{"compound": "a shorted capacitor of wurtzite Al0.67Sc0.33N (0001) between RuO2-ended SrRuO3(001) electrodes", "system": "8 cation planes thick, ordered alloy with zigzag chains of the rarer cation, cubic perovskite SrRuO3 strained to fit the film, single domain", "method": "r²SCAN+rVV10", "remark": "not checked against measurements; the electrode is strained by up to 6.2%; an electrode reconstructed; an interface reacted; a band edge is near the Fermi level in r2SCAN+rVV10, so carriers may spill into the film", "P_⊥ (E = 0, mid-film structure, vs. layered hexagonal) [μC/cm²]": 94.9, "electric displacement field at the center of the film [μC/cm²]": 91.1}
{"compound": "w-Al₀.₆₇Sc₀.₃₃N(0001) capacitor (Pt(110) electrodes, shorted, V = 0)", "system": "monodomain ferroelectric 8 cation layers thick, fcc Pt strained to be commensurate with it, less abundant cation ordered into zigzag chains, sharp interfaces", "method": "r²SCAN+rVV10", "remark": "not checked against measurements; the electrode is strained by up to 6.5%", "P_⊥ (E = 0, mid-film structure, vs. layered hexagonal) [μC/cm²]": 104.5, "electric displacement field at the center of the film [μC/cm²]": 104.1, "out-of-plane strain ε_zz in the middle of the film (vs. bulk at the same in-plane lattice constants) [%]": 0.0}
{"compound": "TiN/o-Hf₀.₅Zr₀.₅O₂/TiN stack in short circuit ((001)-oriented Pca2_1 film, Ti-terminated (111) electrodes)", "system": "8 cation planes thick, ordered alloy, rock-salt TiN strained to fit the film, abrupt single-domain model, polarization counted from cubic fluorite, with 1 O removed for each outermost cation at its top interface, polarized toward the top interface", "method": "r²SCAN+rVV10", "remark": "not checked against measurements; a band edge is near the Fermi level in r2SCAN+rVV10, so carriers may spill into the film", "P_z(mid-film structure) − P_z(cubic fluorite) at zero field [μC/cm²]": 47.0, "electric displacement field at the center of the film [μC/cm²]": 45.3}
{"compound": "orthorhombic (Pca2_1) Hf₀.₅Zr₀.₅O₂(001) ferroelectric capacitor with W(110) electrodes at zero bias", "system": "8 cation planes thick, ordered alloy, bcc W strained to fit the film, abrupt single-domain model, polarization counted from cubic fluorite, with 1/2 O removed for each outermost cation at its top interface, polarized toward the top interface", "method": "r²SCAN+rVV10", "remark": "not checked against measurements", "P_z(mid-film structure) − P_z(cubic fluorite) at zero field [μC/cm²]": 51.3, "electric displacement field at the center of the film [μC/cm²]": 50.1, "out-of-plane strain ε_zz in the middle of the film (vs. bulk at the same in-plane lattice constants) [%]": 0.0, "mean out-of-plane polar shift between the cation and anion sublattices in the bulk [Å]": 0.29}
{"compound": "a shorted capacitor of wurtzite GaN (0001) between Pt(111) electrodes", "system": "8 cation planes thick, fcc Pt strained to fit the film, abrupt single-domain model", "method": "r²SCAN+rVV10", "remark": "not checked against measurements", "P_⊥ (E = 0, mid-film structure, vs. layered hexagonal) [μC/cm²]": 134.1, "electric displacement field at the center of the film [μC/cm²]": 134.5, "out-of-plane strain ε_zz in the middle of the film (vs. bulk at the same in-plane lattice constants) [%]": -0.1, "mean out-of-plane polar shift between the cation and anion sublattices in the bulk [Å]": 0.64}
{"compound": "a shorted capacitor of wurtzite Al0.67Sc0.33N (0001) between N-ended ZrN(111) electrodes", "system": "8 cation planes thick, ordered alloy with zigzag chains of the rarer cation, rock-salt ZrN strained to fit the film, abrupt single-domain model", "method": "r²SCAN+rVV10", "remark": "not checked against measurements; an electrode reconstructed", "P_⊥ (E = 0, mid-film structure, vs. layered hexagonal) [μC/cm²]": 101.6, "electric displacement field at the center of the film [μC/cm²]": 99.3, "out-of-plane strain ε_zz in the middle of the film (vs. bulk at the same in-plane lattice constants) [%]": -0.5}
{"compound": "zero-bias junction of w-Al₀.₆₇Sc₀.₃₃N(0001) with Al-terminated IrAl(001) on both sides", "system": "thickness 8 cation layers, zigzag-chain ordering of the minority cation, IrAl in the CsCl structure strained to the film's in-plane lattice, single domain, abrupt interfaces", "method": "r²SCAN+rVV10", "remark": "not checked against measurements; the electrode is strained by up to 5.7%", "P_⊥ (E = 0, mid-film structure, vs. layered hexagonal) [μC/cm²]": 113.0, "electric displacement field at the center of the film [μC/cm²]": 116.6, "out-of-plane strain ε_zz in the middle of the film (vs. bulk at the same in-plane lattice constants) [%]": 0.8}
{"compound": "w-ZnO(0001) capacitor (Ir(111) electrodes, shorted, V = 0)", "system": "ferroelectric: 8 cation layers, single domain, electrodes: FCC Ir strained to the ferroelectric, interfaces: abrupt", "method": "r²SCAN+rVV10", "remark": "not checked against measurements; carriers spilled into the film in r2SCAN+rVV10, so barriers and fields reflect a pinned band edge, not the interface", "P_⊥ (E = 0, mid-film structure, vs. layered hexagonal) [μC/cm²]": 87.7, "electric displacement field at the center of the film [μC/cm²]": 90.0}